{"compound": "TiSeS", "space_group": "P2_1/m", "method": "r²SCAN+rVV10", "states at the Fermi level [per eV per atom]": 0.080}
{"compound": "HfNb5Mo4 intermetallic", "space_group": "P4/mmm", "method": "DFT (r2SCAN)", "plasma frequency [eV]": 5.76, "rms Fermi velocity [×10⁵ m/s]": 4.78, "resistivity times mean free path [×10⁻¹⁶ Ω m²]": 7.94, "lowest plasma frequency [eV]": 4.21, "highest plasma frequency [eV]": 6.39, "resistivity times mean free path along best axis [×10⁻¹⁶ Ω m²]": 6.32}
{"compound": "VMo2Al intermetallic", "space_group": "Ama2", "method": "DFT (r2SCAN)", "elastic constant (C11) [GPa]": 422, "elastic constant (C12) [GPa]": 121, "elastic constant (C13) [GPa]": 119, "elastic constant (C22) [GPa]": 366, "elastic constant (C23) [GPa]": 163, "elastic constant (C33) [GPa]": 361}
{"compound": "ordered Hg0.5Cd0.5Te", "space_group": "I-42d", "method": "r²SCAN+rVV10 shifted to the HSE06 gap", "refractive index at 589 nm (across c)": 3.40, "refractive index at 589 nm (along c)": 3.39}
{"compound": "Li2Fe2O(PO4)2F", "space_group": "P1", "method": "r²SCAN+U shifted to the HSE06 gap", "refractive index at long wavelengths": 2.06, "electronic permittivity": 4.23, "refractive index at 589 nm": 2.47, "birefringence at long wavelengths": 0.236, "birefringence at 589 nm": 0.503, "onset of direct absorption at 1 per μm [eV]": 1.84}
{"compound": "Rb3Ag2F6", "space_group": "I4/mmm", "method": "DFT (r2SCAN)", "reflectance (450 nm) [%]": 2, "reflectance (550 nm) [%]": 3, "reflectance (633 nm) [%]": 5, "reflectance (650 nm) [%]": 6}
{"compound": "Rb2Cr2O7 (rubidium bichromate)", "space_group": "P-1", "method": "DFT (r2SCAN)", "nearest neighbours (Cr–O) [Å]": 1.60, "nearest neighbours (Rb–O) [Å]": 2.85}
{"compound": "NbNiGe2", "space_group": "P4/nmm", "method": "DFT (r2SCAN)", "electrons per atom (filled shells, Nb 4d)": 4.4, "band centre from the Fermi level (filled shells, Nb 4d) [eV]": -2.68, "electrons per atom (filled shells, Ni 3d)": 8.9, "band centre from the Fermi level (filled shells, Ni 3d) [eV]": -2.30, "electrons per atom (filled shells, Ge 4s)": 1.3, "band centre from the Fermi level (filled shells, Ge 4s) [eV]": -9.41}
{"compound": "CaAu3 intermetallic", "space_group": "Pmmn", "method": "DFT (r2SCAN)", "permittivity at 633 nm (ε1)": -13, "permittivity at 633 nm (ε2)": 16}
{"compound": "NaLiMn(CO3)(PO4)", "space_group": "P2_1", "method": "r²SCAN+U", "electron effective mass [m_e]": 1.50}
{"compound": "Tl2MnZr2Te6 (thallium manganese zirconium telluride)", "space_group": "C2/m", "method": "r²SCAN+rVV10 shifted to the HSE06 gap", "theoretical onset above band gap [eV]": 0.41, "onset of direct absorption at 10 per μm [eV]": 1.26, "direct absorption at 589 nm [per μm]": 31, "efficiency of an ideal solar cell 0.5 μm thick by direct absorption [%]": 16.1}
{"compound": "ScHf4P5 (scandium hafnium phosphide)", "space_group": "R-3m", "method": "DFT (r2SCAN)", "absorption of a small sphere in water (400 to 700 nm) [μm²/μm³]": 19, "absorption of a small sphere in water (700 to 1350 nm) [μm²/μm³]": 9.8}
{"compound": "CaAg2P2 (calcium silver phosphide)", "space_group": "I4/mmm", "method": "DFT (r2SCAN)", "mean interband ε2 from 800 to 2500 nm": 11}
{"compound": "Cs2CrCl4 (dicesium chromium tetrachloride)", "space_group": "Cmce", "method": "r²SCAN+U+rVV10", "electron effective mass [m_e]": 1.90}
{"compound": "Ta4CoCu intermetallic", "space_group": "P4/mcc", "method": "DFT (r2SCAN)", "permittivity at 633 nm (ε1)": 0.46, "permittivity at 633 nm (ε2)": 23}
{"compound": "V10Si6B", "space_group": "P-31m", "method": "DFT (r2SCAN)", "electrons per atom (filled shells, V 3d)": 4.1, "band centre from the Fermi level (filled shells, V 3d) [eV]": -2.19, "electrons per atom (filled shells, Si 3p)": 3.0, "band centre from the Fermi level (filled shells, Si 3p) [eV]": -3.91, "electrons per atom (filled shells, B 2p)": 2.6, "band centre from the Fermi level (filled shells, B 2p) [eV]": -3.35}